Relaxed structures from a DFT study of interstitial O near the interface of Al2O3 on GaN(0001)

They can include metastable forms and reference structures, such as a clean host or a free molecule. Learned potentials proposed many of the starting structures, and made any amorphous part.

A periodic cell (Al104Ga150H8N150O159), relaxed in HSE06:
571
Lattice="11.037 11.47 0 -11.92 11.47 0 -0.3313 -0.3754 23.6772" pbc="T T T"
N 2.545 4.011 0.007
N -3.612 5.494 0.042
N 0.794 10.089 0.046
N -0.515 4.778 0.114
N -3.162 13.931 0.137
N 8.304 13.925 0.114
N 2.088 15.47 0.087
N -0.953 16.256 0.141
N -4.038 16.977 0.064
N 0.368 21.55 0.055
N 0.348 1.686 0.184
N 4.769 6.284 0.213
N -4.509 8.553 0.155
N 6.976 8.562 0.164
N -7.563 9.359 0.202
N 3.906 9.37 0.19
N -5.368 11.644 0.242
N 6.101 11.642 0.237
N -0.102 13.158 0.207
N 4.311 17.731 0.175
N 1.693 7.067 0.252
N -1.427 7.825 0.286
N -2.321 10.888 0.288
N 9.169 10.895 0.279
N 1.252 18.529 0.267
N -1.86 19.304 0.304
Ga 4.308 4.478 0.737
Ga -8.917 10.634 0.74
Ga 2.544 10.628 0.748
Ga -6.744 12.958 0.676
Ga 4.718 12.951 0.674
Ga -9.747 13.683 0.663
Ga 1.719 13.662 0.712
Ga -4.549 15.216 0.685
Ga 6.915 15.207 0.672
Ga -0.994 3.005 0.764
Ga 1.243 5.236 0.77
Ga -1.893 5.997 0.794
Ga -4.917 6.749 0.771
Ga 3.484 7.583 0.831
Ga 0.345 8.354 0.832
Ga -5.798 9.829 0.832
Ga 5.671 9.829 0.83
Ga -0.512 11.337 0.806
Ga 7.864 12.199 0.849
Ga -1.432 14.483 0.793
Ga 3.874 15.935 0.755
Ga 0.794 16.712 0.814
Ga -2.326 17.477 0.82
Ga -5.343 18.23 0.794
Ga 3.048 19.039 0.83
Ga -0.94 22.809 0.796
Ga -2.786 9.079 0.883
Ga 8.698 9.091 0.887
Ga -3.61 12.203 0.862
Ga -0.086 19.824 0.85
N 2.121 2.21 2.648
N -0.972 2.973 2.714
N 4.31 4.493 2.704
N 1.236 5.263 2.721
N -1.862 6.016 2.746
N -4.945 6.789 2.732
N 6.541 6.792 2.748
N -8.929 10.629 2.705
N 2.54 10.625 2.712
N -0.525 11.376 2.748
N -6.727 12.918 2.664
N 4.743 12.913 2.665
N 1.671 13.673 2.682
N -1.413 14.446 2.741
N -4.519 15.203 2.683
N 6.955 15.2 2.672
N 3.867 15.961 2.717
N -0.958 22.847 2.737
N 3.439 7.569 2.764
N 0.355 8.332 2.767
N -2.752 9.092 2.807
N 8.73 9.095 2.81
N -5.824 9.858 2.768
N 5.65 9.856 2.766
N -3.627 12.165 2.788
N 7.85 12.163 2.775
N 0.791 16.734 2.755
N -2.299 17.488 2.768
N 3 19.035 2.765
N -0.08 19.801 2.781
Ga 0.364 1.703 3.344
Ga 2.553 3.979 3.349
Ga -8.483 12.415 3.333
Ga 2.991 12.407 3.346
Ga -6.277 14.692 3.332
Ga 5.2 14.686 3.331
Ga -0.529 4.752 3.371
Ga -3.634 5.5 3.354
Ga 4.767 6.276 3.354
Ga 1.674 7.043 3.387
Ga -1.418 7.803 3.387
Ga -4.518 8.57 3.408
Ga 6.962 8.574 3.409
Ga -7.603 9.361 3.373
Ga 3.87 9.362 3.376
Ga 0.796 10.112 3.404
Ga -2.298 10.884 3.406
Ga 9.186 10.888 3.394
Ga -5.408 11.659 3.373
Ga 6.068 11.658 3.365
Ga -0.086 13.167 3.37
Ga -3.191 13.957 3.382
Ga 8.288 13.957 3.361
Ga 2.11 15.446 3.368
Ga -0.972 16.222 3.402
Ga -4.072 16.971 3.372
Ga 4.326 17.743 3.361
Ga 1.238 18.514 3.404
Ga -1.856 19.277 3.398
Ga 0.363 21.586 3.399
N 0.351 1.695 5.304
N 2.542 3.986 5.31
N -0.534 4.752 5.326
N -3.63 5.518 5.306
N 4.76 6.291 5.31
N 1.663 7.043 5.336
N -1.417 7.809 5.337
N -7.61 9.357 5.325
N 3.865 9.358 5.326
N 0.781 10.107 5.348
N 9.186 10.881 5.34
N -5.403 11.653 5.322
N 6.075 11.653 5.313
N -8.494 12.409 5.296
N 2.979 12.407 5.305
N -0.096 13.162 5.327
N -3.182 13.94 5.34
N 8.298 13.942 5.316
N -6.276 14.696 5.294
N 5.199 14.695 5.292
N 2.096 15.452 5.326
N -4.07 16.985 5.323
N 4.318 17.76 5.315
N 1.224 18.51 5.35
N -1.856 19.277 5.346
N 0.347 21.575 5.341
N -4.513 8.589 5.351
N 6.967 8.589 5.35
N -2.297 10.882 5.354
N -0.977 16.218 5.354
Ga 4.316 4.501 5.922
Ga 3.431 7.567 5.948
Ga 7.848 12.153 5.95
Ga -6.733 12.921 5.948
Ga 4.742 12.918 5.944
Ga 6.963 15.21 5.942
Ga 3.871 15.97 5.927
Ga -0.085 -0.084 5.977
Ga 2.106 2.203 5.963
Ga -0.97 2.966 5.959
Ga 1.224 5.262 5.976
Ga -1.868 6.024 5.956
Ga -4.948 6.796 5.95
Ga 6.529 6.796 5.952
Ga -8.045 7.567 5.955
Ga 0.343 8.321 5.984
Ga -2.734 9.091 5.978
Ga 8.747 9.092 5.972
Ga -5.844 9.872 5.965
Ga 5.633 9.871 5.955
Ga -8.931 10.63 5.968
Ga 2.541 10.63 5.975
Ga -0.532 11.385 6
Ga -3.635 12.15 5.973
Ga 1.66 13.67 5.98
Ga -1.413 14.431 5.989
Ga -4.517 15.208 5.961
Ga 0.783 16.729 5.996
Ga -2.309 17.494 5.974
Ga -0.096 19.791 5.988
N 2.094 2.202 7.924
N -0.967 2.956 7.918
N -4.072 3.744 7.89
N 4.312 4.514 7.867
N 1.212 5.265 7.946
N -1.876 6.024 7.906
N -4.942 6.816 7.894
N 6.535 6.814 7.897
N -8.057 7.574 7.904
N 3.424 7.575 7.899
N 0.342 8.315 7.938
N -2.72 9.092 7.928
N -5.852 9.887 7.915
N 5.628 9.882 7.9
N -8.947 10.627 7.917
N 2.525 10.631 7.923
N -11.997 11.371 7.93
N -3.639 12.139 7.93
N 7.849 12.141 7.9
N -6.748 12.925 7.897
N 4.725 12.922 7.89
N 1.646 13.67 7.94
N -4.517 15.21 7.913
N 3.862 15.983 7.87
N -2.318 17.49 7.924
N -0.098 19.781 7.941
N -3.158 20.559 7.921
N -0.524 11.376 7.957
N -1.409 14.42 7.95
N 0.769 16.73 7.967
Ga -2.748 2.456 8.519
Ga 2.567 3.986 8.523
Ga -3.638 5.53 8.549
Ga -6.714 6.3 8.488
Ga 4.763 6.301 8.49
Ga -4.506 8.618 8.519
Ga 6.974 8.618 8.509
Ga -7.62 9.363 8.542
Ga 3.858 9.368 8.533
Ga 6.067 11.675 8.537
Ga -3.191 13.923 8.548
Ga -6.297 14.705 8.515
Ga 5.186 14.707 8.492
Ga 2.122 15.447 8.547
Ga 0.336 1.669 8.595
Ga -0.579 4.751 8.56
Ga 1.672 7.06 8.566
Ga -1.418 7.788 8.582
Ga -10.691 10.084 8.602
Ga 0.784 10.084 8.616
Ga -2.292 10.879 8.587
Ga 9.191 10.88 8.561
Ga -5.422 11.678 8.574
Ga -8.499 12.398 8.568
Ga 2.973 12.403 8.584
Ga -0.1 13.139 8.64
Ga -1.022 16.217 8.586
Ga -4.083 16.999 8.562
Ga 1.231 18.526 8.578
Ga -1.857 19.258 8.586
N -6.701 6.319 10.41
N 4.774 6.322 10.417
N 6.985 8.671 10.44
N 5.179 14.73 10.415
N -2.75 2.462 10.454
N 2.593 3.987 10.48
N -0.609 4.748 10.533
N -3.667 5.536 10.511
N -1.416 7.754 10.535
N -4.5 8.671 10.451
N -7.634 9.372 10.484
N 3.846 9.387 10.473
N -2.274 10.887 10.535
N 9.215 10.885 10.505
N -5.464 11.733 10.534
N 6.044 11.723 10.478
N -8.531 12.391 10.523
N 2.945 12.401 10.539
N -3.197 13.928 10.484
N -6.312 14.727 10.45
N 2.145 15.447 10.508
N -4.117 17.004 10.526
N -1.855 19.224 10.542
N 0.321 1.634 10.581
N 1.695 7.037 10.55
N -10.678 10.019 10.565
N 0.794 10.02 10.581
N -0.109 13.107 10.64
N -1.057 16.213 10.56
N 1.248 18.5 10.563
Ga -4.099 3.723 11.032
Ga 1.215 5.225 10.98
Ga 5.628 9.932 11.043
Ga 0.77 16.688 11.008
Ga 2.099 2.212 11.121
Ga -1.017 2.933 11.107
Ga 4.358 4.566 11.085
Ga -4.969 6.869 11.065
Ga 6.506 6.879 11.066
Ga -7.994 7.581 11.086
Ga 3.485 7.601 11.074
Ga -2.714 9.106 11.098
Ga 8.77 9.115 11.083
Ga -5.859 9.922 11.072
Ga 7.836 12.146 11.143
Ga 4.705 12.991 11.142
Ga -4.545 15.191 11.055
Ga 3.924 16.026 11.063
Ga -8.948 10.611 11.205
Ga 2.528 10.619 11.211
Ga -3.654 12.145 11.178
Ga -6.82 13.01 11.197
Ga 1.67 13.688 11.219
Ga -1.463 14.399 11.155
Ga -1.948 6.022 11.27
Ga 0.331 8.237 11.252
Ga -11.994 11.271 11.271
Ga -0.52 11.267 11.307
Ga -2.395 17.492 11.275
Ga -0.108 19.712 11.255
H -3.617 12.105 12.717
H 7.888 12.096 12.678
O 1.088 5.033 12.811
O -4.886 7.366 12.833
O 6.586 7.405 12.828
O 0.628 16.512 12.839
O 1.83 2.417 12.942
O -7.6 7.485 12.887
O 3.895 7.554 12.873
O -2.411 8.948 12.923
O -6.157 9.968 12.889
O 5.344 10.028 12.859
O 4.375 13.374 12.916
O -4.649 14.834 12.877
O 6.853 14.848 12.853
O 4.29 16.228 12.914
O -7.188 16.267 12.949
O -2.841 20.448 12.916
O -1.088 3.015 13.046
O -7.281 13.515 12.978
O -2.428 6.126 13.135
O -0.254 10.692 13.1
O -8.918 10.842 13.093
O 2.545 10.841 13.102
O 1.37 13.952 13.058
O -1.568 14.483 13.088
O -2.897 17.616 13.142
O -0.677 22.169 13.062
O 0.218 7.839 13.152
O -0.214 19.342 13.173
Al 0.549 3.554 13.697
Al -3.332 7.654 13.674
Al 5.129 14.765 13.725
Al -3.773 19.159 13.652
Al -2.766 2.928 13.844
Al -6.178 8.343 13.803
Al 5.312 8.423 13.796
Al -6.333 14.814 13.787
Al 0.022 15.077 13.791
Al 4.038 6.13 13.904
Al 0.834 6.37 13.931
Al 4.168 10.923 13.909
Al -3.247 14.372 13.914
Al 3.562 17.52 13.923
Al 0.377 17.857 13.944
Al -7.329 10.825 13.968
Al -0.92 9.188 14.077
Al -1.346 20.7 14.06
Al 1.112 11.106 14.332
Al -10.367 11.183 14.289
Al -8.949 13.831 14.337
Al 2.326 13.88 14.568
O 2.441 6.207 14.73
O 8.145 12.814 14.686
O 6.984 8.63 14.841
O -3.293 12.786 14.752
O -0.754 16.716 14.827
O 1.964 17.674 14.772
O -0.269 5.262 14.857
Al -2.109 5.734 14.923
O -4.528 8.607 14.851
Al -2.602 17.221 14.928
O 0.338 0.857 15.046
O -6.394 6.825 15.05
O -7.232 9.368 14.983
O 4.283 9.463 14.959
O -6.451 11.95 14.998
O 5.044 11.976 15.006
O 3.627 15.056 14.996
O -2.535 4.03 15.148
O 5.078 6.91 15.062
O -1.863 7.627 15.108
O -7.76 14.997 15.071
O -2.275 19.113 15.109
O 1.438 3.161 15.2
O 0.679 9.575 15.236
O -2.064 10.239 15.212
O 9.446 10.288 15.206
O -8.923 12.237 15.213
O -0.049 12.231 15.182
O 2.553 12.231 15.245
O -5.233 14.434 15.215
O 6.163 14.474 15.214
O -2.958 15.501 15.193
Al 9.646 12.027 15.305
O 0.259 21.169 15.256
Al -1.803 11.959 15.366
O 0.841 14.62 15.374
Al -4.941 12.623 15.579
Al 6.541 12.67 15.557
O -3.939 5.961 15.677
O -4.417 17.413 15.676
Al -3.542 9.636 15.933
Al 7.981 9.644 15.921
Al -4.994 7.315 16.124
Al 6.508 7.347 16.121
Al -4.038 4.241 16.259
Al -4.478 15.69 16.305
Al 0.569 2.111 16.394
Al 2.479 6.538 16.466
O -4.265 11.089 16.54
O 7.22 11.087 16.496
Al -7.499 12.332 16.538
Al 4.026 12.327 16.494
Al 1.944 17.951 16.526
Al 4.104 9.199 16.647
Al 0.145 13.415 16.642
Al -0.631 16.499 16.626
O -1.209 1.648 16.688
Al -0.081 5.169 16.661
Al -7.432 9.13 16.671
Al 3.894 15.433 16.721
O 0.767 6.695 16.806
O -8.938 8.216 16.844
O 2.654 8.242 16.818
O -1.624 12.891 16.843
Al -7.651 15.383 16.801
Al 0.941 8.925 16.867
O 0.286 17.903 16.943
Al 0.535 20.638 16.91
O -1.712 5.823 16.953
Al -1.912 7.605 17.038
O -2.209 17.298 16.958
Al -2.287 19.087 17.033
O -3.549 8.284 17.091
O 7.986 8.293 17.075
O -5.823 12.901 17.192
O 5.699 12.917 17.187
O -6.18 8.021 17.349
O 3.363 13.845 17.292
O 0.272 3.633 17.444
O 3.197 5.248 17.413
O 5.356 8.098 17.353
O -0.763 8.893 17.441
O -7.521 10.729 17.447
O -6.034 15.956 17.377
O 5.469 15.992 17.365
O 2.787 16.686 17.419
O 3.989 10.776 17.468
O -8.183 13.823 17.47
O -0.512 14.995 17.521
O -1.142 20.386 17.454
O -2.998 3.838 17.742
O -10.552 12.525 17.692
O -3.433 15.293 17.785
Al -2.054 2.418 17.992
Al 6.655 11.783 18.021
Al -2.366 13.933 18.025
Al -4.801 11.841 18.061
O 1.048 12.858 18.113
O 1.515 9.81 18.45
O -9.92 9.836 18.526
Al -2.397 5.337 18.697
O 8.03 12.564 18.691
O -3.445 12.65 18.745
Al -2.854 16.833 18.7
O 1.457 1.748 18.974
O -1.81 7.177 19.001
Al 2.848 13.789 18.979
O -2.21 18.69 18.999
Al -6.404 7.655 19.069
Al 5.084 7.714 19.064
Al -1.196 9.338 19.111
Al -1.633 20.778 19.144
O -5.568 10.775 19.232
O 5.901 10.777 19.247
Al 1.086 11.428 19.177
Al -5.995 16.136 19.187
Al 5.452 16.094 19.193
Al 0.375 3.4 19.326
Al -7.372 10.606 19.348
O -0.639 11.041 19.309
Al -10.365 11.398 19.319
Al -8.511 13.842 19.257
O 1.677 15.14 19.349
O -1.028 2.254 19.415
O -0.714 4.946 19.375
Al 2.944 5.44 19.397
O 4.677 6.038 19.398
O 1.653 6.696 19.428
O -7.732 8.783 19.424
O 3.739 8.823 19.438
O -2.791 10.122 19.378
O 8.698 10.111 19.381
Al 4.085 10.656 19.368
Al -0.149 14.929 19.394
Al 2.488 16.775 19.378
O 4.21 17.463 19.43
O -1.066 22.501 19.367
O 2.246 3.829 19.531
O -1.387 13.669 19.517
O -1.217 16.426 19.456
O 1.235 18.096 19.475
O -8.471 11.999 19.608
O 2.932 12.063 19.588
O -3.937 5.176 19.708
Al 1.919 8.476 19.658
Al -2.079 11.975 19.682
Al 9.414 11.988 19.673
O 4.361 14.736 19.676
O -4.37 16.694 19.721
Al 1.506 19.889 19.673
Al -0.216 6.658 19.808
O -6.978 14.756 19.755
Al -0.634 18.125 19.816
O -4.985 8.092 19.941
Al -4.363 9.68 19.867
Al 7.123 9.699 19.882
O 6.503 8.111 19.955
O 0.079 8.501 20.094
O -0.323 19.957 20.105
O 1.132 11.177 21.131
O -10.298 11.131 21.185
O 0.509 3.57 21.287
O -7.465 10.58 21.347
O 3.969 10.632 21.327
O 6.29 13.558 21.347
O 0.093 15.089 21.32
O 2.61 16.588 21.307
O 3.055 5.261 21.359
O -2.593 12.097 21.424
O 8.88 12.113 21.402
O -5.152 13.552 21.4
O -8.516 13.751 21.427
O -0.716 6.286 21.537
O -9.426 8.607 21.492
O 2.027 8.659 21.475
O 2.955 13.745 21.547
O 5.367 16.231 21.541
O -2.519 3.85 21.584
Al -3.876 5.123 21.648
O -4.237 9.751 21.637
O 7.25 9.774 21.649
Al -6.606 14.45 21.604
Al 4.797 14.408 21.559
O -2.948 15.338 21.607
O -6.09 16.288 21.593
O -1.135 17.784 21.564
Al 2.24 3.701 21.742
O -3.461 6.913 21.728
Al -8.711 11.892 21.671
Al 2.705 11.921 21.68
Al -4.299 16.62 21.676
O -3.888 18.406 21.742
O -6.64 7.623 21.753
O 4.844 7.67 21.764
O -1.455 9.256 21.766
Al 0.463 9.594 21.777
O -1.878 20.73 21.759
Al 0.053 21.024 21.796
Al -0.868 4.487 21.905
Al -4.845 8.063 21.893
Al 6.642 8.085 21.904
Al -3.539 13.608 21.93
Al 7.9 13.606 21.908
Al 1.792 15.104 21.874
Al -1.303 15.992 21.935
Al 4.505 5.934 22.042
Al -7.804 8.978 22.028
Al 3.656 9.012 22.01
Al 4.041 17.35 21.989
Al -1.849 7.512 22.136
Al -2.716 10.472 22.146
Al 8.782 10.485 22.136
Al -2.278 18.996 22.157
H -0.012 1.295 22.843
H 1.377 6.726 22.912
H -5.662 11.235 22.901
H 5.805 11.235 22.896
H -0.46 12.765 22.866
H 0.918 18.182 22.927
N -8.803 11.993 23.636
N 2.648 11.981 23.656
N -6.653 14.344 23.652
N 4.818 14.331 23.654
